Calculated properties

When an unsupported (110) film with a thickness of 1.3 nm, made of Al₃Sc (scandium trialuminide) [#221] (9 atomic layers thick, Al-terminated top and bottom, top side covered with 4.2 ordered N adatoms per nm²) is calculated with DFT (r2SCAN), the separation of atomic planes 1 and 2 from the top after relaxation is 1.351 Å, the separation of atomic planes 2 and 3 from the top after relaxation is 1.555 Å and the separation of atomic planes 3 and 4 from the top after relaxation is 1.478 Å. We ran DD-PBE0 on HSE06 geometries on a substitutional Si impurity at the Zr site complexed with an O self-interstitial in monoclinic zirconium oxide [#14] (charge -1, spin 1/2, about C1 symmetry, nucleus: O with 4 Zr at 2.15 to 2.26 Å and 1 O at 2.37 Å, 3.95 Å from the atom with the most spin) (remark: this charge is never the stable one) and found that its a_iso(¹⁷O) is -4.95 MHz, its anisotropic part b of the ¹⁷O hyperfine interaction (A∥ = a_iso + 2b) is -2.75 MHz, its nuclear quadrupole coupling constant of ¹⁷O is 1.27 MHz and its integrated spin magnetization in the atom's Voronoi volume is 0.015 electrons. We ran r2SCAN+rVV10 on the reaction Ga-O + NH3 → Ga-NH2 + H-O of one molecule with one Ga-O bond in amorphous phase of Ga₂O₃ (initial state with the molecule next to one typical site: 2.01 Å bond, target Ga with 6 O neighbors, leaving O with 3 Ga neighbors, angles to the bond 112° and 136°) (remark: a learned potential made the glass; other bonds change too) and found that its Ga–O distance for the scissile bond (attacked to departing atom) is 2.07 Å, its Ga–N_mol distance at the attacked Ga is 1.96 Å, its N–H distance (N from the molecule, H the transferred atom) is 1.02 Å and its d(O_leaving–H_transferred) is 2.47 Å. When Mnᵢ migration in c-boron arsenide (path: the lowest for long-range travel, charge +1) is calculated with DFT (PBEsol) (remark: not checked against measurements), the migration energy is 1.72 eV, the pressure derivative of the migration barrier, dE_m/dP is 5.9 Å3, the strain derivative of the migration barrier for biaxial strain in the (001) plane (tensile positive), minimum over orientations is -83 meV/%, the maximum ∂Em/∂ε_biax over orientations, (001) plane, tensile strain positive is -73 meV/%, the lower limit over orientations of the slope of hopping barrier versus tensile strain, uniaxial loading along [110] is -100 meV/% and the maximum strain derivative of the migration barrier over orientations, uniaxial stress along [110] (tensile strain positive) is 27 meV/%. We ran ωB97M-V/SMD//B3LYP-D4 on the reaction of Si(OH)₃-OH with OH⁻ in water that cleaves its Si-O bond (microsolvated by 4 extra waters, 1 mol/L etchant, associative route) (remark: this method missed its lab check) and found that its activation free energy at 25 °C (largest rise from the reactants or any earlier minimum) is 49.4 kJ/mol, its log10 of the per-bond transition state theory rate in s⁻¹ at 25 °C in 1 M etchant is 4.1 and its dilute-limit log k at 25 °C (k = second-order Eyring rate constant per bond in M⁻¹ s⁻¹) is 6.0. When gaseous CoH(chd) (name: (1,3-cyclohexadiene)hydridocobalt) is calculated with CCSD(T)//ωB97X-D3(BJ) (remark: not checked against measurements; spin-contaminated; a ground state's spin is unsure), the adiabatic electron affinity EA_ad is 0.63 eV. We ran HSE06 on r2SCAN geometries on an O atom (bonded to 1 In and 3 Zn; 2.96 Å from the defect) at an O vacancy holding one H (charge -1; as H on metal; the missing O was bonded to 3 In; nearest metals In at 1.7 Å, In at 1.8 Å, In at 2.2 Å, Zn at 3.1 Å and In at 3.2 Å) in InGaZnO₄ (amorphous) (remark: such values missed their lab check; a learned potential made the glass; it may ionize in a larger cell; metals trap two of the electrons, and in HSE06 such forms are almost never as stable as charge +1) and found that its ¹⁷O QCC (C_Q) is 1.82 MHz. When a Si dangling bond (backed by two Si and one Ge, a centre of the Pb family) near the interface of SiO₂/Si₀.₇₅Ge₀.₂₅(001) strained to Si (0.9 Å into the Si0.75Ge0.25 from interface 1, total charge +1, reaction: Si-H → bare Si + H on a nearby anion) is calculated with hybrid DFT (HSE06) (remark: one path at one site in one model; this method missed its lab check), the final-state energy relative to the neutral passivated site and a hole at the Si₀.₇₅Ge₀.₂₅ valence-band maximum is 1.89 eV. We ran r2SCAN+rVV10 on the reaction NH3(g) → N(surface) + 3/2 H2(g) on initially bare Al(100), after adsorbing 3.1 N per nm² (1.27 nm² cell) (remark: this method missed its lab check; a rebuilt layer, which a real surface needn't reach) and found that its average reaction energy from zero to this coverage is -0.72 eV. When the reaction Ni(acac)2* + H* → Ni(acac)* + Hacac* on Ni/Si-terminated NiSi(010) (axes b < a < c) (Hacac: acetylacetone (enol), acac: acetylacetonate) is calculated with harmonic transition-state theory on r2SCAN+rVV10//rev-vdW-DF2 (remark: the same calculation in rev-vdW-DF2 missed its lab check on barriers; the surface itself rearranges; a lower minimum lies just before the saddle; only an estimate, as no saddle converged), the base-10 logarithm of the per-site forward rate constant in s⁻¹ at 200 °C and unit coverages is -0.7, the base-10 logarithm of the per-site forward rate constant in s⁻¹ at 300 °C and unit coverages is 1.6 and the base-10 logarithm of the per-site forward rate constant in s⁻¹ at 400 °C and unit coverages is 3.3. When Ge on P's site in GaAl3P4 [P-43m] (an ordered alloy) is calculated with DD-RSH-CAM (remark: this method missed its lab check on levels), the zero-phonon transition energy for electron capture by the q = 0 defect is 1.62 eV, the relaxation energy for electron capture in charge state 0 is 0.35 eV, the average vibrational quantum for electron capture by a centre of charge 0 is 40 meV, the lower bound on the Huang–Rhys factor S for electron capture in charge state 0 is 8.7, the classical barrier for nonradiative electron capture in the 0 charge state is 1.17 eV and the Eem (radiative e⁻ capture, initial charge 0) is 1.27 eV. We ran r2SCAN+rVV10 on the etch step (*Ge)(*GeCl)(*Si)SiCl → the surface without it + SiCl2(g) (SiCl2 leaving, with its neighbour's Cl; once the site has reacted with 1 Cl2) on bare Si₀.₅Ge₀.₅(100) with buckled dimers (p(2×2)) (supercell cross-section 1.22 nm²) (remark: for the first to leave a perfect terrace; one random arrangement of the alloy) and found that its ZPE correction to the reaction energy, separated products is -0.09 eV. When a Zn atom (neighbours O at 1.85, 1.92 and 1.96 Å; nearest metal Zn at 2.73 Å; 2.33 Å from the defect) at an O vacancy holding one H (charge 0; as H on metal; the missing O was bonded to 1 In and 3 Zn; nearest metals Zn at 1.8 Å, Zn at 2.3 Å, Zn at 2.3 Å, In at 3.1 Å and Zn at 3.6 Å) in amorphous In-Ga-Zn-O (In:Ga:Zn = 2:1:2) is calculated with LAK on r2SCAN geometries (remark: not checked against measurements; a learned potential made the glass; the isotropic part lacks core polarization; this form is never the stable one in HSE06), the a_iso(⁶⁷Zn) is 27.4 MHz, the principal ⁶⁷Zn HFCC (smallest in magnitude) is 20.9 MHz, the intermediate-magnitude principal value of the ⁶⁷Zn hyperfine tensor is 25.0 MHz and the ⁶⁷Zn hyperfine principal value (largest in magnitude) is 36.3 MHz. We ran DFT (r2SCAN) on an O atom (bonded to 1 Ga and 2 Zn; 2.89 Å from the defect) at an O vacancy holding two H (charge +2; as one H on metal and a hydroxyl; the missing O was bonded to 1 In, 1 Ga and 2 Zn; nearest metals Ga at 1.9 Å, Zn at 2.0 Å, In at 2.6 Å, Ga at 3.3 Å and Zn at 3.5 Å) in amorphous In-Ga-Zn-O (In:Ga:Zn = 1:1:4) (remark: such values missed their lab check; a learned potential made the glass; the structure isn't a minimum in HSE06) and found that its ¹⁷O QCC (C_Q) is 5.73 MHz and its EFG asymmetry parameter η is 0.81. We ran rev-vdW-DF2 on the reaction Hf(cyclo[CCHCHCHCH])Cl* → Hf(cyclo[CCHCHCHCH])* + Cl* on Hf/N-terminated HfN(100) and found that its stretched Hf-Cl bond length in the TS geometry (bond breaking) is 3.92 Å, its ν‡ (magnitude of the imaginary frequency, fixed slab) is 47 cm^-1, its q_Bader(ads) at the TS is -0.81 e and its ΔZPE‡ (forward) is -0.01 eV. We ran hybrid DFT (HSE06) on a substitutional H impurity at the Se site in ordered GeSe₀.₇₅S₀.₂₅ [#2] (ordered-alloy cell, site 2i, Ge coordination number 3, mean interatomic distance to these Ge atoms 2.57 Å) and found that its H–Ge nearest-neighbour bond length for charge +1 is 1.80 Å, its H displacement from the ideal lattice site, charge state +1 is 0.95 Å, its H–Ge nearest-neighbour bond length for charge -1 is 1.59 Å and its H displacement from the ideal lattice site, charge state -1 is 1.36 Å. We ran optB88-vdW//rev-vdW-DF2 on the reaction Si2H6* → 2 SiH3* on Si-terminated CoSi2(111) precovered with 2.7 (Cp) per nm² (cell cross-section 1.49 nm^2) (remark: not checked against measurements; the search may have missed a lower arrangement of the layer) and found that its reaction energy at infinite separation of the adsorbed species is -1.08 eV. We ran PBEsol ΔSCF on r2SCAN+rVV10 geometries on a C atom (bonded to 2 H, C and S) of intact adsorbed EtSH on hydroxylated monoclinic HfO2(001), with 7.6 bridging OH per nm² (coverage 0.95 per nm²) (remark: its lab check passed, but had no case like this) and found that its EB(C 1s) (adsorbate-free surface E_vac = 0, calibrated to one experimental line) is 290.85 eV. We ran DFT (r2SCAN) on a substitutional C impurity at the P site complexed with a substitutional C impurity at the P site in InP (indium(III) phosphide) (charge +2, Cs symmetry, atom: the other of the defect's two C, with 1 C and 1 In as neighbours) and found that its maximum eigenvalue of the atom's 3×3 on-site Hessian block (all other atoms frozen) is 79.5 eV/Å², its on-site force constant along the intermediate principal axis (all other atoms fixed) is 2.36 eV/Å² and its on-site IFC (softest axis, other atoms fixed) is 1.70 eV/Å². When an O atom (bonded to 3 In; 3.39 Å from the defect) at an O vacancy (charge +2; the missing O was bonded to 3 In and 1 Ga; nearest metals In at 2.3 Å, In at 2.3 Å, Ga at 2.5 Å, In at 2.9 Å and Ga at 3.6 Å) in amorphous indium gallium oxide with an atomic In:Ga ratio of 1:2 is calculated with HSE06 on r2SCAN geometries (remark: such values missed their lab check; a learned potential made the glass; includes a lasting rearrangement of the glass), the ¹⁷O QCC (C_Q) is 5.79 MHz. When an MFM capacitor at 0 V (ferroelectric: tetragonal P4mm PbZr₀.₅Ti₀.₅O₃ (001), both electrodes: Au (001)) (17 cation planes thick, ending in PbO, ordered alloy, fcc Au strained to fit the film, abrupt single-domain model) is calculated with TASK on r2SCAN+rVV10 geometries (remark: the same calculation in r2SCAN+rVV10 missed its lab check; includes any change in the interface's bonding), the ferroelectric modulation of the electron barrier height (polarisation away from minus towards the electrode) is 1.36 eV. We ran r2SCAN+rVV10 with HSE06 band edges on the Pd interstitial in As₂Se₃ (arsenic(III) selenide) [#12] (remark: a lower state may be missing; such peaks were too low in GaN; this method missed its lab check on levels) and found that its Eem (radiative e⁻ capture, initial charge +2) is 0.66 eV. We ran hybrid DFT (HSE06) on the Mn interstitial in zinc blende silicon carbide (μi = μi(pure element) for every species) (remark: a lower state may be missing; a hybrid suits this metal reservoir poorly; not checked against measurements) and found that its formation energy at the VBM for charge state 0 is 5.61 eV. When Mo(PF₃)₆ adsorbed on Mo(110) with a precoverage of 6.8 NH nm⁻² (cell cross-section 1.75 nm^2) is calculated with rev-vdW-DF2 (remark: this method missed its lab check on clean surfaces), the E_ads (negative if bound) is -0.51 eV and the adsorption energy difference from the bare surface (positive if weaker) is -0.07 eV.